Q: What does HSE06 give for MnO in #36 ((001) biaxial strain, ε = -3%)?
A: The maximum zone-centre phonon frequency ω_max of the modelled cell is 534.5 cm^-1, the largest single-site spin moment (m_max) is 4.179 Bohr magnetons, the energy relative to the unstrained structure is 11.06 meV/atom and the direction-averaged in-plane stress σ_ip (positive for tension) is -4.548 GPa.
When unstrained MnO (Fm-3m) is measured, the ordered moment is 5 μB (for Mn, neutron diffraction).